PBEsol on HSE06 geometries predicts that the (V<sub>Ga</sub> + Sn<sub>Ga</sub>) complex in gallium(III) nitride (charge +1, spin 3/2, about Cs symmetry) (remark: the ground state is unsure) has a net spin on all the Ga atoms of 0.02 electrons, a net spin on all the N atoms of 2.98 electrons and a net spin on all the Sn atoms of 0.00 electrons.

HSE06 predicts that the (N<sub>O</sub> + Mg<sub>Ga</sub>) complex in β-gallia (charge +3, spin 1/2, on the O site with 3 Ga at a mean 1.91 Å and the Ga site with 6 O at a mean 2.00 Å, about C1 symmetry) has a net spin on all the Ga atoms of 0.03 electrons, a net spin on all the Mg atoms of 0.01 electrons, a net spin on all the N atoms of 0.64 electrons and a net spin on all the O atoms of 0.33 electrons.